Computed values

At the r2SCAN+D3(BJ) level, BaSeS in Cmcm shows a direction-averaged hole mass m$_{h}$ (harmonic mean) of 0.653 m_0.
At the TASK level, LiCuGa$_{2}$Se$_{4}$ in No. 82 shows a direction-averaged hole mass m$_{h}$ (harmonic mean) of 0.666 m_0.